{"compound": "non-crystalline Ga-Zn oxide of metal composition Ga:Zn = 2:1", "system": "O atom (bonded to 2 Ga and 1 Zn; 2.73 Å from the defect) at an O vacancy holding one H (charge +1; as H on metal; the missing O was bonded to 2 Ga and 1 Zn; nearest metals Ga at 1.8 Å, Zn at 2.1 Å, Ga at 2.7 Å, Ga at 3.6 Å and Ga at 3.6 Å)", "method": "HSE06 on r2SCAN geometries", "remark": "such values missed their lab check; a learned potential made the glass", "¹⁷O quadrupole coupling constant (C_Q) [MHz]": 5.63}
{"compound": "a-In–Ga–Zn–O with cation ratio In:Ga:Zn = 1:1:2", "system": "O atom (bonded to 1 In, 1 Ga and 2 Zn at 1.84 to 2.26 Å), quenched structure 8, no defects", "method": "DFT-r2SCAN", "remark": "such values missed their lab check; a learned potential made the glass", "¹⁷O quadrupole coupling constant (C_Q) [MHz]": -1.63, "ηQ": 0.76}
{"compound": "non-crystalline In-Ga oxide of metal composition In:Ga = 1:2", "system": "O atom (bonded to 3 Ga at 1.86 to 2.00 Å), quenched structure 5, no defects", "method": "HSE06 on r2SCAN geometries", "remark": "such values missed their lab check; a learned potential made the glass", "¹⁷O quadrupole coupling constant (C_Q) [MHz]": 4.23}
{"compound": "amorphous In-Ga oxide (In:Ga = 2:1)", "system": "O atom (bonded to 2 In and 1 Ga; 1.83 Å from the defect) at interstitial H (charge +1; as a hydroxyl; nearest metals In at 2.5 Å, In at 2.6 Å, Ga at 2.6 Å, In at 3.0 Å and In at 3.3 Å)", "method": "HSE06 on r2SCAN geometries", "remark": "such values missed their lab check; a learned potential made the glass", "¹⁷O quadrupole coupling constant (C_Q) [MHz]": -3.31}
{"compound": "amorphous In-Ga-Zn oxide (In:Ga:Zn = 3:1:1)", "system": "O atom (bonded to 1 In and 2 Ga; to 2 In and 2 Ga without the defect; 3.68 Å from the defect) at an O vacancy (charge 0; the missing O was bonded to 2 In and 2 Zn; nearest metals Zn at 1.4 Å, Zn at 1.5 Å, In at 2.4 Å, In at 2.6 Å and Zn at 3.6 Å)", "method": "LAK on r2SCAN geometries", "remark": "such values missed their lab check; a learned potential made the glass", "¹⁷O quadrupole coupling constant (C_Q) [MHz]": 4.40}
{"compound": "a-In–Ga–Zn–O with cation ratio In:Ga:Zn = 1:4:1", "system": "O atom (bonded to 3 Ga; 3.65 Å from the defect) (the higher in coupling of 2 such) at an O vacancy holding two H (charge +2; as one H on metal and a hydroxyl; the missing O was bonded to 2 Ga and 1 Zn; nearest metals Ga at 1.9 Å, Ga at 2.2 Å, Zn at 2.6 Å, Ga at 3.0 Å and Ga at 3.6 Å)", "method": "HSE06 on r2SCAN geometries", "remark": "such values missed their lab check; a learned potential made the glass", "¹⁷O quadrupole coupling constant (C_Q) [MHz]": 6.42}
{"compound": "a-In–Ga–Zn–O with cation ratio In:Ga:Zn = 2:1:2", "system": "O atom (bonded to 1 In and 2 Zn; 2.90 Å from the defect) at interstitial H (charge -1; as a hydroxyl; nearest metals In at 2.7 Å, Zn at 2.7 Å, Zn at 2.7 Å, Ga at 2.9 Å and Zn at 3.0 Å)", "method": "DFT-r2SCAN", "remark": "such values missed their lab check; a learned potential made the glass; metals trap two of the electrons, and in HSE06 such forms are almost never as stable as charge +1; includes a lasting rearrangement of the glass", "¹⁷O quadrupole coupling constant (C_Q) [MHz]": 5.74, "ηQ": 0.44}
{"compound": "amorphous Ga-Zn oxide (Ga:Zn = 5:1)", "system": "O atom (bonded to 3 Ga at 1.85 to 1.89 Å) (the 3rd highest in coupling of 3 such), defect-free, quenched sample 6", "method": "DFT-r2SCAN", "remark": "such values missed their lab check; a learned potential made the glass", "¹⁷O quadrupole coupling constant (C_Q) [MHz]": 5.00, "ηQ": 0.43}
{"compound": "amorphous Ga₂O₃ (a-Ga₂O₃)", "system": "O atom (bonded to 3 Ga at 1.86 to 1.93 Å) (the 2nd highest in coupling of 3 such), quenched structure 5, no defects", "method": "DFT-r2SCAN", "remark": "such values missed their lab check; a learned potential made the glass", "¹⁷O quadrupole coupling constant (C_Q) [MHz]": 5.43, "ηQ": 0.51}
{"compound": "a-In–Ga–Zn–O with cation ratio In:Ga:Zn = 2:1:3", "system": "O atom (bonded to 1 In, 1 Ga and 2 Zn; 2.85 Å from the defect) at an O vacancy holding two H (charge 0; as two H on metals; the missing O was bonded to 2 In and 2 Zn; nearest metals In at 2.2 Å, In at 2.2 Å, Zn at 2.4 Å, Zn at 3.1 Å and Zn at 3.1 Å)", "method": "HSE06 on r2SCAN geometries", "remark": "such values missed their lab check; a learned potential made the glass", "¹⁷O quadrupole coupling constant (C_Q) [MHz]": -2.38}
{"compound": "amorphous In-Zn oxide (In:Zn = 1:2)", "system": "O atom (bonded to 2 In and 2 Zn; 3.11 Å from the defect) at an O vacancy holding one H (charge -1; as H on metal; the missing O was bonded to 4 Zn; nearest metals Zn at 1.6 Å, Zn at 1.6 Å, Zn at 1.8 Å, Zn at 2.1 Å and Zn at 3.3 Å)", "method": "DFT-r2SCAN", "remark": "such values missed their lab check; a learned potential made the glass; it may ionize in a larger cell; metals trap two of the electrons, and in HSE06 such forms are almost never as stable as charge +1", "¹⁷O quadrupole coupling constant (C_Q) [MHz]": -2.08, "ηQ": 0.38}
{"compound": "a-In–Ga–Zn–O with cation ratio In:Ga:Zn = 2:3:1", "system": "O atom (bonded to 1 In, 1 Ga and 1 Zn at 1.84 to 2.07 Å), quenched structure 4, no defects", "method": "DFT-r2SCAN", "remark": "such values missed their lab check; a learned potential made the glass", "¹⁷O quadrupole coupling constant (C_Q) [MHz]": 5.25, "ηQ": 0.52}
{"compound": "amorphous In-Zn oxide (In:Zn = 2:1)", "system": "O atom (bonded to 3 In; 3.70 Å from the defect) at an O vacancy holding two H (charge 0; as two H on metals; the missing O was bonded to 4 In; nearest metals In at 1.9 Å, In at 2.1 Å, In at 2.4 Å, In at 2.6 Å and In at 3.4 Å)", "method": "DFT-r2SCAN", "remark": "such values missed their lab check; a learned potential made the glass", "¹⁷O quadrupole coupling constant (C_Q) [MHz]": 3.58, "ηQ": 0.27}
{"compound": "a-In–Ga–Zn–O with cation ratio In:Ga:Zn = 1:3:6", "system": "O atom (bonded to 1 In, 1 Ga and 1 Zn; 3.15 Å from the defect) at interstitial H (charge -1; as H on metal; nearest metals Zn at 1.7 Å, Ga at 1.9 Å, Ga at 2.8 Å, In at 2.8 Å and Zn at 2.9 Å)", "method": "HSE06 on r2SCAN geometries", "remark": "such values missed their lab check; a learned potential made the glass; usually not the lowest form at this charge", "¹⁷O quadrupole coupling constant (C_Q) [MHz]": 5.49}
{"compound": "non-crystalline In-Ga oxide of metal composition In:Ga = 3:1", "system": "O atom (bonded to 3 In; 3.17 Å from the defect) at an O vacancy holding one H (charge +1; as H on metal; the missing O was bonded to 3 In and 1 Ga; nearest metals In at 2.0 Å, In at 2.1 Å, Ga at 2.1 Å, In at 2.7 Å and Ga at 3.7 Å)", "method": "HSE06 on r2SCAN geometries", "remark": "such values missed their lab check; a learned potential made the glass", "¹⁷O quadrupole coupling constant (C_Q) [MHz]": 3.90}
{"compound": "amorphous Ga-Zn oxide (Ga:Zn = 1:1)", "system": "O atom (bonded to 2 Ga and 1 Zn; 3.99 Å from the defect) at an O vacancy (charge +2; the missing O was bonded to 2 Ga and 2 Zn; nearest metals Ga at 1.8 Å, Ga at 2.0 Å, Zn at 2.1 Å, Zn at 2.6 Å and Zn at 3.4 Å)", "method": "HSE06 on r2SCAN geometries", "remark": "such values missed their lab check; a learned potential made the glass", "¹⁷O quadrupole coupling constant (C_Q) [MHz]": 5.99}